Q: What does r2SCAN meta-GGA give for CoGeLuO₅ in Pbam, no. 55?
A: The shear modulus is 106 GPa and the Young's modulus is 272 GPa.